DFT results

## H-elimination step cyclo[CH2CH2CH2CHCH]* → cyclo[CH2CH2CHCHCH]* + H* on an Rh(211) slab
RPBE//rev-vdW-DF2 results
remark: not checked against measurements
ΔE_rxn (species adsorbed separately): -0.24 eV